DFT results

DFT-HSE06 gives an aluminum dopant on a hafnium site paired with an aluminum dopant on a zirconium site in ZrHfO4 in Pc (polar orthorhombic phase, Hf and Zr in alternate (001) planes, charge -1, spin 1/2, about C1 symmetry, nucleus: O with 2 Zr at 2.00 to 2.10 Å and 1 Hf at 2.03 Å, 2.83 Å from the atom with the most spin) (remark: this charge is never the stable one) an isotropic ¹⁷O hyperfine constant A_iso of -3.50 MHz, a ¹⁷O anisotropic HFCC A_aniso (A∥ = A_iso + 2A_aniso) of -3.14 MHz, a spin-up minus spin-down electron count in the atom's Voronoi cell of 0.016 electrons, a s-orbital spin population in the atom's PAW sphere of 0.001 electrons and an integrated p spin density inside the atomic PAW sphere of 0.014 electrons.
PBEsol on HSE06 geometries gives a lanthanum dopant on a hafnium site paired with a lutetium dopant on a hafnium site in baddeleyite-type HfO2 (charge -1, spin 1/2, about C1 symmetry, nucleus: O with 1 O at 2.13 Å, 3 Hf at 2.19 to 2.21 Å and 1 Lu at 2.47 Å, 2.13 Å from the atom with the most spin) (remark: this charge is never the stable one) an isotropic ¹⁷O hyperfine constant A_iso of -50.7 MHz, a ¹⁷O anisotropic HFCC A_aniso (A∥ = A_iso + 2A_aniso) of -56.3 MHz, an e²qQ/h for ¹⁷O of -5.01 MHz and a spin-up minus spin-down electron count in the atom's Voronoi cell of 0.357 electrons.
DFT-HSE06 predicts that C on Al's site next to Mg on Al's site in alpha-Al2O3 in R-3c (charge +1, spin 1/2, about C1 symmetry, nucleus: O with 4 Al at 1.84 to 1.98 Å, 2.61 Å from the atom with the most spin) has an isotropic ¹⁷O hyperfine constant A_iso of -2.23 MHz, a ¹⁷O anisotropic HFCC A_aniso (A∥ = A_iso + 2A_aniso) of -4.04 MHz, an e²qQ/h for ¹⁷O of 2.23 MHz, an asymmetry parameter of the electric-field-gradient (EFG) tensor of 0.41, a spin-up minus spin-down electron count in the atom's Voronoi cell of 0.020 electrons and an integrated p spin density inside the atomic PAW sphere of 0.018 electrons.
PBEsol on HSE06 geometries gives a rhodium dopant on a germanium site in rutile GeO2 in P4_2/mnm (charge +1, spin 1, about D2h symmetry, nucleus: O with 3 Ge at 1.88 to 1.90 Å, 3.92 Å from the atom with the most spin, mean of 8 alike) an isotropic ¹⁷O hyperfine constant A_iso of -0.53 MHz, a ¹⁷O anisotropic HFCC A_aniso (A∥ = A_iso + 2A_aniso) of -0.85 MHz, an e²qQ/h for ¹⁷O of 7.71 MHz and a spin-up minus spin-down electron count in the atom's Voronoi cell of 0.009 electrons.
PBEsol on HSE06 geometries gives a gallium dopant on a silicon site paired with a lithium interstitial defect in alpha-quartz SiO2 in P3_221 (charge -1, spin 1/2, about C1 symmetry, nucleus: O with 2 Si at 1.60 to 1.61 Å, 3.35 Å from the atom with the most spin) (remark: this charge is never the stable one) an isotropic ¹⁷O hyperfine constant A_iso of -35.5 MHz, a ¹⁷O anisotropic HFCC A_aniso (A∥ = A_iso + 2A_aniso) of -1.49 MHz, an e²qQ/h for ¹⁷O of -5.33 MHz and a spin-up minus spin-down electron count in the atom's Voronoi cell of 0.045 electrons.
PBEsol on HSE06 geometries gives a boron dopant on a magnesium site paired with a fluorine dopant on an oxygen site in rock-salt MgO (charge +1, spin 1/2, about Cs symmetry, nucleus: O with 6 Mg at 2.04 to 2.13 Å, 4.19 Å from the atom with the most spin, mean of 2 alike) an isotropic ¹⁷O hyperfine constant A_iso of -10.5 MHz, a ¹⁷O anisotropic HFCC A_aniso (A∥ = A_iso + 2A_aniso) of -0.37 MHz, an e²qQ/h for ¹⁷O of -0.23 MHz and a spin-up minus spin-down electron count in the atom's Voronoi cell of 0.004 electrons.
DFT-HSE06 predicts that a platinum dopant on a titanium site in rutile TiO2 (charge +1, spin 1/2, about C1 symmetry, nucleus: O with 1 Pt at 1.90 Å and 2 Ti at 2.12 to 2.15 Å, with the most spin) has an isotropic ¹⁷O hyperfine constant A_iso of -42.8 MHz, a ¹⁷O anisotropic HFCC A_aniso (A∥ = A_iso + 2A_aniso) of -84.2 MHz, an e²qQ/h for ¹⁷O of 7.30 MHz, an asymmetry parameter of the electric-field-gradient (EFG) tensor of 0.30, a spin-up minus spin-down electron count in the atom's Voronoi cell of 0.531 electrons and a s-orbital spin population in the atom's PAW sphere of 0.009 electrons.
DFT-HSE06 predicts that a niobium dopant on a zirconium site paired with an yttrium dopant on a zirconium site in monoclinic ZrO2 (charge +1, spin 1/2, about C1 symmetry, nucleus: O with 3 Zr at 2.07 to 2.19 Å, 2.68 Å from the atom with the most spin) has an isotropic ¹⁷O hyperfine constant A_iso of -10.2 MHz, a ¹⁷O anisotropic HFCC A_aniso (A∥ = A_iso + 2A_aniso) of -10.7 MHz, an e²qQ/h for ¹⁷O of 0.96 MHz, an asymmetry parameter of the electric-field-gradient (EFG) tensor of 0.84, a spin-up minus spin-down electron count in the atom's Voronoi cell of 0.062 electrons and a s-orbital spin population in the atom's PAW sphere of 0.002 electrons.